Computed values

Fe₃SrSi₂ (P6₃/mmc, #194) was studied in r²SCAN, where its intensity reflection coefficient at 450 nm equals 41 %, its intensity reflection coefficient at 550 nm equals 46 %, its intensity reflection coefficient at 633 nm equals 55 % and its intensity reflection coefficient at 650 nm equals 57 %.

Within r²SCAN, LaNi₂B₂C (lanthanum nickel borocarbide) (I4/mmm, #139) is found to have an intensity reflection coefficient at 450 nm of 51 %, an intensity reflection coefficient at 550 nm of 52 %, an intensity reflection coefficient at 633 nm of 49 % and an intensity reflection coefficient at 650 nm of 48 %.

Within r²SCAN, BaPtIn3 (I4mm) is found to have an intensity reflection coefficient at 450 nm of 43 %, an intensity reflection coefficient at 550 nm of 58 %, an intensity reflection coefficient at 633 nm of 67 % and an intensity reflection coefficient at 650 nm of 68 %.

Within r²SCAN, HfZrPd6 (P63/mmc) is found to have an intensity reflection coefficient at 450 nm of 62 %, an intensity reflection coefficient at 550 nm of 60 %, an intensity reflection coefficient at 633 nm of 55 % and an intensity reflection coefficient at 650 nm of 55 %.

HfRhIrPt (Pmmm) was studied in r²SCAN, where its intensity reflection coefficient at 450 nm equals 55 %, its intensity reflection coefficient at 550 nm equals 43 %, its intensity reflection coefficient at 633 nm equals 50 % and its intensity reflection coefficient at 650 nm equals 51 %.

Within r²SCAN, Rh₂RuY₃ (Cmmm, #65) is found to have an intensity reflection coefficient at 450 nm of 37 %, an intensity reflection coefficient at 550 nm of 44 %, an intensity reflection coefficient at 633 nm of 51 % and an intensity reflection coefficient at 650 nm of 53 %.

MnTlTeO₆ (P312, #149) was studied in r²SCAN, where its intensity reflection coefficient at 450 nm equals 23 %, its intensity reflection coefficient at 550 nm equals 15 %, its intensity reflection coefficient at 633 nm equals 23 % and its intensity reflection coefficient at 650 nm equals 23 %.

ZnIrNiZr (I4̄m2, #119) was studied in r²SCAN, where its intensity reflection coefficient at 450 nm equals 48 %, its intensity reflection coefficient at 550 nm equals 52 %, its intensity reflection coefficient at 633 nm equals 55 % and its intensity reflection coefficient at 650 nm equals 56 %.

Within r²SCAN, Mo₅V₂ (C2/m, #12) is found to have an intensity reflection coefficient at 450 nm of 58 %, an intensity reflection coefficient at 550 nm of 59 %, an intensity reflection coefficient at 633 nm of 59 % and an intensity reflection coefficient at 650 nm of 60 %.

Within r²SCAN, Pd₃Ba₂P₃ (Immm, #71) is found to have an intensity reflection coefficient at 450 nm of 37 %, an intensity reflection coefficient at 550 nm of 34 %, an intensity reflection coefficient at 633 nm of 36 % and an intensity reflection coefficient at 650 nm of 36 %.

Fe2B3 (P63/mmc) was studied in r²SCAN, where its intensity reflection coefficient at 450 nm equals 45 %, its intensity reflection coefficient at 550 nm equals 49 %, its intensity reflection coefficient at 633 nm equals 51 % and its intensity reflection coefficient at 650 nm equals 49 %.

MnWYSi₂ (I4̄m2, #119) was studied in r²SCAN, where its intensity reflection coefficient at 450 nm equals 44 %, its intensity reflection coefficient at 550 nm equals 49 %, its intensity reflection coefficient at 633 nm equals 50 % and its intensity reflection coefficient at 650 nm equals 51 %.

Within r²SCAN, Sc₈PSe₃S₃ (R3̄m, #166) is found to have an intensity reflection coefficient at 450 nm of 20 %, an intensity reflection coefficient at 550 nm of 44 %, an intensity reflection coefficient at 633 nm of 53 % and an intensity reflection coefficient at 650 nm of 54 %.

Within r²SCAN, LaNiPtSn2 (P21/m) is found to have an intensity reflection coefficient at 450 nm of 39 %, an intensity reflection coefficient at 550 nm of 48 %, an intensity reflection coefficient at 633 nm of 51 % and an intensity reflection coefficient at 650 nm of 51 %.

Within r²SCAN, Au₄AgLa₂Ge₃ (P4̄m2, #115) is found to have an intensity reflection coefficient at 450 nm of 50 %, an intensity reflection coefficient at 550 nm of 55 %, an intensity reflection coefficient at 633 nm of 56 % and an intensity reflection coefficient at 650 nm of 56 %.

Within r²SCAN, In₂Zn₃Ba₂ (C2/m, #12) is found to have an intensity reflection coefficient at 450 nm of 50 %, an intensity reflection coefficient at 550 nm of 47 %, an intensity reflection coefficient at 633 nm of 44 % and an intensity reflection coefficient at 650 nm of 46 %.

In₄Ba₃Ge₄ (Immm, #71) was studied in r²SCAN, where its intensity reflection coefficient at 450 nm equals 57 %, its intensity reflection coefficient at 550 nm equals 55 %, its intensity reflection coefficient at 633 nm equals 58 % and its intensity reflection coefficient at 650 nm equals 59 %.

SnPt₄Sr (F4̄3m, #216) was studied in r²SCAN, where its intensity reflection coefficient at 450 nm equals 58 %, its intensity reflection coefficient at 550 nm equals 63 %, its intensity reflection coefficient at 633 nm equals 57 % and its intensity reflection coefficient at 650 nm equals 57 %.

Pt15AlSn4 (P4/mmm) was studied in r²SCAN, where its intensity reflection coefficient at 450 nm equals 61 %, its intensity reflection coefficient at 550 nm equals 63 %, its intensity reflection coefficient at 633 nm equals 62 % and its intensity reflection coefficient at 650 nm equals 61 %.

Mg5PdIn6 (Immm) was studied in r²SCAN, where its intensity reflection coefficient at 450 nm equals 80 %, its intensity reflection coefficient at 550 nm equals 79 %, its intensity reflection coefficient at 633 nm equals 74 % and its intensity reflection coefficient at 650 nm equals 73 %.

Au6Zn5Sn (P2/m) was studied in r²SCAN, where its intensity reflection coefficient at 450 nm equals 73 %, its intensity reflection coefficient at 550 nm equals 75 %, its intensity reflection coefficient at 633 nm equals 77 % and its intensity reflection coefficient at 650 nm equals 77 %.

SnAu₂Ca₂ (P4/mbm, #127) was studied in r²SCAN, where its intensity reflection coefficient at 450 nm equals 53 %, its intensity reflection coefficient at 550 nm equals 59 %, its intensity reflection coefficient at 633 nm equals 64 % and its intensity reflection coefficient at 650 nm equals 65 %.

GaMnCu₂S₄ (I4̄2m, #121) was studied in r²SCAN, where its intensity reflection coefficient at 450 nm equals 23 %, its intensity reflection coefficient at 550 nm equals 17 %, its intensity reflection coefficient at 633 nm equals 13 % and its intensity reflection coefficient at 650 nm equals 13 %.

Ca12Cu6Al (Im-3) was studied in r²SCAN, where its intensity reflection coefficient at 450 nm equals 52 %, its intensity reflection coefficient at 550 nm equals 68 %, its intensity reflection coefficient at 633 nm equals 64 % and its intensity reflection coefficient at 650 nm equals 63 %.